rev-vdW-DF2 gives the dissociation of adsorbed Mo(CH$_{2}$CHCH$_{2}$)$_{4}$ into adsorbed Mo(CH$_{2}$CHCH$_{2}$)$_{3}$(CH$_{2}$CHCH) and H on CO-precovered Mo(110) (9.1 CO per nm²) (surface cell area 1.75 nm²) (remark: this method missed its lab check on clean surfaces' barriers; a lower path may have been missed) an apparent activation energy relative to the gas-phase reactant of -0.49 eV. r2SCAN+rVV10//rev-vdW-DF2 predicts that the reaction O2* → 2 O* on Rh(211) precovered with 2.8 CH2CHCH2 per nm² (1.07 nm² cell) (remark: the same calculation in rev-vdW-DF2 missed its lab check on clean surfaces' barriers; any barrier to entering the layer is left out; the slab's lower magnetic state isn't used) has an apparent activation energy relative to the gas-phase reactant of -1.50 eV. r2SCAN+rVV10//rev-vdW-DF2 gives the reaction Ir(C2H4)2(Cp)* → Ir(C2H4)(Cp)* + C2H4* on Ir(211) precovered with 7.7 NH per nm² (1.82 nm² cell) (remark: the same calculation in rev-vdW-DF2 missed its lab check on clean surfaces' barriers; the barrier may be too high, as the path starts above the reactants' lowest state; DFT didn't follow the whole path) an apparent activation energy relative to the gas-phase reactant of -1.04 eV. rev-vdW-DF2 predicts that the dissociation of adsorbed NH$_{3}$ to adsorbed NH$_{2}$ and H on Ru(10$\bar{1}$5) with 1.8 preadsorbed acetylacetonate ligands per nm² (1.69 nm² cell, acac: acetylacetonate) (remark: this method missed its lab check on clean surfaces' barriers; any barrier to entering the layer is left out) has an apparent activation energy relative to the gas-phase reactant of -0.53 eV.